First-principles data

rev-vdW-DF2 gives an ordered monolayer of the alcohol C10H5F17O (R-OH → RO* + H*, R = 1H,1H,2H,2H-perfluorodecyl, H* on a surface anion) on bare m-HfO2(001) surface (grafting density 3.79 molecules/nm², 1 per simulation cell) (remark: this kind of calculation missed its lab check) a monolayer thickness (from the uncoated surface's top atom to the molecules', not counting H) of 13.4 Å.

rev-vdW-DF2 predicts that the reaction Ir(Me-amd)(CO)2* → Ir(CO)2* + Me-amd* on Ir(111) precovered with 6.2 CH3 per nm² (1.61 nm² cell, Me-amd: N,N'-dimethylacetamidinate) (remark: this method missed its lab check on clean surfaces' barriers; a lower path may have been missed; the saddle is mainly another motion than the bond's breaking) has an activation barrier from the adsorbed reactant of 1.19 eV and an energy of the transition state relative to the gas-phase reactant of -0.59 eV.

DFT (r2SCAN) predicts that a Zn atom (with a share of the trapped electrons; neighbours O at 1.97, 2.19 and 2.20 Å; nearest metal Zn at 2.45 Å; 2.84 Å from the defect) at interstitial H (charge -1; as a hydroxyl; nearest metals Zn at 2.5 Å, Zn at 2.6 Å, Zn at 2.7 Å, Zn at 2.7 Å and Zn at 2.8 Å) in amorphous indium-zinc oxide (1:3 In:Zn) (remark: such values missed their lab check; a learned potential made the glass; it may ionize in a larger cell; metals trap two of the electrons, and in HSE06 such forms are almost never as stable as charge +1; includes a lasting rearrangement of the glass) has a quadrupole coupling C_Q of ⁶⁷Zn of -29.9 MHz and a field-gradient asymmetry η of 0.42.

rev-vdW-DF2 gives an individual lead atom adsorbed on Si(111) whose outermost atoms are each terminated by one fluorine atom (remark: the same calculation in r2SCAN+rVV10 missed its lab check on barriers; the adatom is metastable, as it's lower once it enters or rearranges the surface; it may sink or react before it hops; an idealized termination) a hopping diffusion barrier in the easiest direction of 0.100 eV.

HSE06 on r2SCAN geometries gives a Ga atom (bonded to 4 O; 3.57 Å from the defect) at an O vacancy holding two H (charge +2; as one H on metal and a hydroxyl; the missing O was bonded to 2 Ga and 1 Zn; nearest metals Ga at 1.7 Å, Zn at 2.0 Å, Ga at 2.5 Å, Zn at 2.9 Å and Ga at 3.1 Å) in amorphous gallium-zinc oxide (2:1 Ga:Zn) (remark: such values missed their lab check; a learned potential made the glass; includes a lasting rearrangement of the glass) a quadrupole coupling C_Q of ⁷¹Ga of 9.7 MHz.

HSE06 ΔSCF on r2SCAN+rVV10 geometries predicts that an O atom (bonded to H and O) of intact adsorbed H2O2 on bare Si0.5Ge0.5(100) slab with surface dimers buckled in a p(2 × 2) pattern (at a coverage of 0.82/nm²) (remark: one random arrangement of the alloy; at best metastable, as a reacted form is lower; less sure, as electrons probably drifted into a level that the hole pulls down) has a core-level O 1s binding energy (from the vacuum level of the adsorbate-free surface, calibrated to one measured line) of 537.73 eV.

PBEsol on HSE06 geometries gives B at the Si position next to S at the O position in alpha-quartz silica (charge +2, spin 1/2, about C1 symmetry, nucleus: O with 1 B at 1.33 Å and 1 Si at 1.65 Å, 2.96 Å from the atom with the most spin) an isotropic ¹⁷O hyperfine coupling a of -7.19 MHz, an axial ¹⁷O hyperfine coupling b (A∥ = a + 2b) of -3.48 MHz, a quadrupole coupling eQVzz/h of ¹⁷O of -5.72 MHz and a net spin on the atom (in its Voronoi cell) of 0.026 electrons.

r2SCAN+rVV10 gives the band of the antisymmetric Mo-O stretch of O bonded to Al and Mo (mixed with the Al-O stretch of O bonded to Al and Mo; one mode per cell) at the reacting site after the step MoO2Cl2 → MoO2Cl* + Cl* on bare Al(111) (1.1 nm² cell) (remark: not checked against measurements; this method's intensities are noisy here, and weak ones by twofold or more; the product may have lower forms) an infrared intensity (per cell, field normal to the surface) of 2.0 km/mol.

r2SCAN+rVV10 predicts that the band of the C-C stretch of CH3 bonded to C (mixed with the rock of CH3 bonded to C; skeletal bend at C bonded to three C and N; the highest in wavenumber of 4 such; 2 modes per cell) at the reacting site before the step O-SiH2(NHtBu)* + H2O → O-SiH2(OH)* + tBuNH2 (earlier: SiH2(NHtBu)2 binds at O-H and loses NHtBu as tBuNH2) on a-InGaZnO4 surface at a coverage of 6.9 OH/nm² (1.2 nm² per periodic cell) (remark: such values missed their lab check in r2SCAN+rVV10; one small patch, and a learned potential made the glass) has a harmonic wavenumber (intensity-weighted mean) of 1242 cm-1.

HSE06 on r2SCAN geometries predicts that a Ga atom (bonded to 5 O; 2.66 Å from the defect) at interstitial H (charge -1; as a hydroxyl; nearest metals Zn at 2.4 Å, Zn at 2.5 Å, Ga at 2.6 Å, Ga at 2.7 Å and Zn at 2.7 Å) in amorphous Ga-Zn oxide (Ga:Zn = 1:1) (remark: such values missed their lab check; a learned potential made the glass; metals trap two of the electrons; includes a lasting rearrangement of the glass) has a quadrupole coupling C_Q of ⁷¹Ga of 12.2 MHz.

RPBE on r2SCAN geometries predicts that dissolved Cd in WSi2 [I4/mmm] (rich limits set by the pure elements or spontaneous vacancies, ignoring other compounds) (remark: the same calculation in r2SCAN missed its lab check; may not be converged with the cell's size; this route is in doubt) has an equilibrium activation energy of diffusion by Si vacancies, from its most stable site (W-rich) of 2.12 eV and an equilibrium activation energy of diffusion by Si vacancies, from its most stable site (Si-rich) of 2.58 eV.

rev-vdW-DF2//r2SCAN+rVV10 predicts that the reaction NH3(g) → NH2* + H* (dissociative adsorption; NH2 goes to the Ga atom and H to the N atom) at two bonded surface atoms (bare Ga and bare N) on GaN (10-10) (clean surface, in-plane strain +1.5%) (in-plane supercell area 1.35 nm²) (remark: not checked against measurements) has an adsorption energy before reaction (negative if bound) of -1.46 eV and a reaction energy (from the separated reactants to the product) of -1.74 eV.